monoclinic Fe$_2$Ru$_2$V$_3$ in C2/m (120° spin spiral) was studied in DFT-PBEsol, where its mean NN distance equals 2.438 angstrom.
rhombohedral Al$_4$As$_4$B$_3$P$_3$ in R3m (+1.5% uniaxial deformation along [0001], cell otherwise fixed) was studied in DFT (r2SCAN), where its mean NN distance equals 2.208 angstrom, its minimum first-shell distance around P equals 2.209 angstrom and its maximum distance from P to its first-shell neighbors equals 2.397 angstrom.
trigonal S$_3$Se$_7$Sn$_3$V$_2$ in P3m1 (keeping the V$_2$Pt$_3$S$_3$Se$_7$ lattice) was studied in rev-vdW-DF2, where its mean NN distance equals 2.564 angstrom and its Sn-site bond length averaged over the 6 nearest neighbours equals 2.639 angstrom.
Within DFT (r2SCAN), tetragonal As$_2$F$_2$OSr$_2$Ti$_2$ in I4/mmm (keeping the Sr$_2$Ti$_2$Sb$_2$OF$_2$ lattice) is found to have a mean NN distance of 2.423 angstrom and an As-site bond length averaged over the 4 nearest neighbours of 2.749 angstrom.
Within DFT (r2SCAN), cubic Ca$_6$OY$_2$ in Fm$\bar{3}$m (keeping the Ca$_6$Sc$_2$O lattice) is found to have a mean NN distance of 2.728 angstrom and an Y-site bond length averaged over the 12 nearest neighbours of 3.680 angstrom.
VAu4 in I4/m (spins 120° spiral) was studied in DFT-PBEsol, where its mean NN distance equals 2.795 angstrom.
orthorhombic Mg$_2$Se$_2$Sn$_3$Te$_3$ in Immm ((001) in-plane biaxial strain of +1.5%, no out-of-plane cell relaxation) was studied in hybrid DFT (HSE06), where its mean NN distance equals 2.930 angstrom, its minimum first-shell distance around Te equals 3.022 angstrom and its maximum distance from Te to its first-shell neighbors equals 3.195 angstrom.
Within DFT (r2SCAN), monoclinic Nb$_4$O$_{12}$PbSr in P2/m (keeping the BaSrNb$_4$O$_{12}$ lattice) is found to have a mean NN distance of 1.986 angstrom and a Pb-site bond length averaged over the 10 nearest neighbours of 2.806 angstrom.
rhombohedral CuGePS in R3m (+4.5% [0001]/[1$\bar{1}$00] shear strain) was studied in DFT (r2SCAN), where its mean NN distance equals 2.216 angstrom, its minimum first-shell distance around S equals 2.211 angstrom and its maximum distance from S to its first-shell neighbors equals 2.298 angstrom.
Within HSE06+D3, α-nitrogen in Pa$\bar{3}$ (under 1.5 GPa) is found to have a mean NN distance of 1.101 angstrom, a minimum first-shell distance around N of 1.101 angstrom and a maximum distance from N to its first-shell neighbors of 1.101 angstrom.
Within hybrid DFT (HSE06), cubic potassium hexachlororhenate (+3% uniaxial deformation along [001], cell otherwise fixed) (remark: not the ground state) is found to have a mean NN distance of 2.620 angstrom, a minimum first-shell distance around K of 3.540 angstrom and a maximum distance from K to its first-shell neighbors of 3.590 angstrom.
Within DFT-PBEsol, RuCo4Ag3 in Pmmm (on the lattice of RuCo4Ni3) is found to have a mean NN distance of 2.444 angstrom and an Ag-site bond length averaged over the 12 nearest neighbours of 2.482 angstrom.
trigonal CCl$_2$La$_2$ in P$\bar{3}$m1 (keeping the Gd$_2$CCl$_2$ lattice) was studied in rVV10, where its mean NN distance equals 2.741 angstrom and its La-site bond length averaged over the 6 nearest neighbours equals 2.763 angstrom.
Na3SbCo2O6 in C2/m (spins up-up-down) was studied in DFT-PBEsol, where its mean NN distance equals 2.114 angstrom.
orthorhombic gallium oxide in Pnma (keeping the Sc$_2$O$_3$ lattice) was studied in hybrid DFT (HSE06), where its mean NN distance equals 1.868 angstrom and its average distance from the Ga site to its first coordination shell equals 2.331 angstrom.
Within DFT-PBEsol, tetragonal Cu$_3$Ti$_2$ in I4/mmm ((001) in-plane biaxial strain of +1%, no out-of-plane cell relaxation) is found to have a mean NN distance of 2.592 angstrom, a minimum first-shell distance around Cu of 2.537 angstrom and a maximum distance from Cu to its first-shell neighbors of 3.122 angstrom.
Within DFT (r2SCAN), TiVGe in I4/mmm (+4.5% shear strain between [100] and [001]) is found to have a mean NN distance of 2.568 angstrom, a minimum first-shell distance around Ge of 2.570 angstrom and a maximum distance from Ge to its first-shell neighbors of 2.640 angstrom.
rhombohedral FeLiLu$_2$O$_6$ in R$\bar{3}$ (UUD spin structure) was studied in DFT-PBEsol, where its mean NN distance equals 1.918 angstrom.
Within HSE06+D3, monoclinic zirconium trisulfide in P2$_1$/m (-2.25% uniaxial deformation along [001], cell otherwise fixed) is found to have a mean NN distance of 2.319 angstrom, a minimum first-shell distance around Zr of 2.590 angstrom and a maximum distance from Zr to its first-shell neighbors of 2.711 angstrom.
tetragonal CsLaO$_6$Si$_2$ in P4/mmm (keeping the CsLaGe$_2$O$_6$ lattice) was studied in DFT (r2SCAN), where its mean NN distance equals 2.101 angstrom and its Si-site bond length averaged over the 6 nearest neighbours equals 1.966 angstrom.
Within DFT (r2SCAN), orthorhombic B$_4$NiSc$_2$ in Ibam (keeping the Sc$_2$NiC$_4$ lattice) is found to have a mean NN distance of 1.801 angstrom and an average distance from the B site to its first coordination shell of 1.532 angstrom.
Within hybrid DFT (HSE06), monoclinic N$_6$Zn in C2 ((001) in-plane biaxial strain of -3%, no out-of-plane cell relaxation) is found to have a mean NN distance of 1.279 angstrom, a minimum first-shell distance around N of 1.133 angstrom and a maximum distance from N to its first-shell neighbors of 1.216 angstrom.
tetragonal H$_4$MgRb$_2$ in I4/mmm (keeping the Cs$_2$MgH$_4$ lattice) was studied in DFT-PBEsol, where its mean NN distance equals 2.297 angstrom and its Rb-site bond length averaged over the 9 nearest neighbours equals 2.997 angstrom.
BiNiO3 in R3c (+2% uniaxial strain along [0001], other dimensions held) was studied in DFT (r2SCAN), where its mean NN distance equals 2.021 angstrom, its minimum first-shell distance around Ni equals 1.943 angstrom and its maximum distance from Ni to its first-shell neighbors equals 1.974 angstrom.